Computed values

formula & symmetry & system & method & remark & result \\
\hline
Sr2SnS4 & Ama2, orthorhombic & neutral S-on-Sn antisite defect (S_Sn), supercell size: 28 atoms, reference: pure elements & MACE-MPA-0 (machine-learned potential) & - & ΔEf 3.11 eV \\
MgCdTe2 & R3m & under -2% of biaxial strain in the (0001) plane ({111} on the underlying cubic axes) & HSE06@PBE & - & calculated maximum gap around the Fermi energy 2.206 eV; calculated occupied-unoccupied gap 2.206 eV \\
TiNiS2 & Imm2, orthorhombic & (010)-oriented surface, thickness t = 5.6 Å & PBEsol & - & avg. NN distance rNN 2.293 Å; extent of the slab's atomic coordinates along the surface normal 5.328 Å; min. internuclear distance 2.258 Å \\
In4NPAs2 & P1, triclinic & O atom occupying a N lattice site (O_N), 1 in every 4 substituted & PBE & doubtful: the average over energy may be far from the value at the Fermi level itself, and can even change the other way & density of states within about 0.4 eV of the Fermi energy 0.099 states/eV per atom \\
Zn3SSe2 & Cmc21, orthorhombic & (100)-oriented surface, thickness t = 11.7 Å & HSE06@PBE & - & calculated E_gap 3.19 eV \\
WGeSi & I4mm, tetragonal & (110)-oriented surface, thickness t = 11.5 Å & rSCAN & doubtful: it includes the strain energy of another functional's geometry & surface energy γ 2.11 J m-2 \\
WMoCuAl5 & P4/mmm, tetragonal & Hf atom occupying a W lattice site (Hf_W), 1 in every 4 substituted & PBE & - & cell length a 3.786 Å; lattice constant c 8.378 Å; average distance from the dopant site to its 12 nearest neighbors 2.774 Å; per-atom volume change ΔV/V0 1.741 % \\
Sc5AlN6 & C2/m, monoclinic & (100)-oriented surface, thickness t = 9.4 Å & PBE & - & calculated direct gap Eg,dir 0.734 eV \\
antifluorite magnesium germanide & - & (111)-oriented surface, thickness t = 7.3 Å & WC & doubtful: it includes the strain energy of another functional's geometry & surface energy γ 0.64 J m-2 \\
tetragonal ZrOS & P4/nmm & - & PBEsol & doubtful: it includes the strain energy of another functional's geometry & E_form -2.64 eV per atom \\
InGaAsBi & R3m, rhombohedral & (11-20)-oriented surface, thickness t = 8.8 Å & r2SCAN & - & surface energy γ 0.45 J m-2 \\
calcium metavanadate & C2/m, monoclinic & (110)-oriented surface, thickness t = 3.4 Å & PBE & - & ionisation energy 7.13 eV \\